According to PET-OMAD-S+D3(BJ) (machine-learned potential), BeZn₄S₅ in I4̄m2 has a bulk modulus of 85 GPa. At the PET-MAD-S 1.6 (machine-learned potential) level, InSc₂Hf in P4/mmm (remark: doubtful: it relaxed to a cell whose proportions differ from the given one's by over 8%) shows an energy of formation of -0.3 eV/atom. According to optPBE-vdW, VAu₃ in I4/mmm (remark: not the ground state) has a volume of 17 Å³/atom. According to hybrid DFT (HSE06), LiGaSeS in I212121 has a highest zone-centre vibration of the computed cell of 354.6 cm⁻¹, an energy of mixing from LiGaS2 and LiGaSe2 in the I-42d structure of 5.416 meV/atom and a hole mass (harmonic mean over directions) of 0.575 m_e. According to DFT (PBEsol), RbZnP in P6₃/mmc has a volume of 25 Å³/atom. At the DFT (r2SCAN) level, HfZrPt2Ga4 in Amm2 (at 12 GPa) (remark: without LO-TO splitting) shows a top optical phonon of 280 cm-1. At the SevenNet-0 (machine-learned potential) level, ScNi₄Au in F4̄3m shows an energy of formation of -0.4 eV/atom. At the DFT (PBEsol) level, In₂Mg in I4/mcm shows a density of states within about 0.2 eV of the Fermi level of 0.417 states/eV per atom, a Drude plasma energy (mean over directions) of 8.203 eV, a Drude plasma energy (in the basal plane) of 8.096 eV, a Drude plasma energy (along c) of 8.413 eV, a resistivity times mean free path, ρλ (mean over directions) of 9.157 10⁻¹⁶ Ω m² and a resistivity times mean free path, ρλ (in the basal plane) of 9.452 10⁻¹⁶ Ω m². According to DFT (r2SCAN), YAu5As in P4/mmm has an energy of formation of -0.3 eV/atom. According to DFT (r2SCAN), PtZn₂Ge in P6₃/mmc has a calculated band gap of 0.0 eV. According to PET-OMat-S (machine-learned potential), AgAl₇ in Fmmm has a volume of 17 Å³/atom. At the DFT (PBEsol) level, Rb₂CdF₆ in Fm3̄m (remark: without LO-TO splitting) shows a top optical phonon of 464 cm-1. At the hybrid DFT (HSE06) level, Na₂MnSnS₄ in I4̄ ((001)-plane biaxial strain: +1%) shows a strain normal to the (001) plane of -2.061 %. According to SevenNet-0 (machine-learned potential), AuCu4In in F-43m has an energy of formation of 0.0 eV/atom. According to HSE03, Y₃GaSe₂ in Immm has a volume of 25 Å³/atom. At the hybrid DFT (HSE06) level, Ba₂Zn₂Al in Immm shows a density of states within about 0.2 eV of the Fermi level of 0.647 states/eV per atom, a shear modulus (Hill average) of 15.33 GPa, a Young's modulus (Hill average) of 38.77 GPa, a Poisson's ratio (Hill average) of 0.264, a longitudinal speed of sound in a polycrystal of 3.207 km/s and a transverse speed of sound in a polycrystal of 1.816 km/s.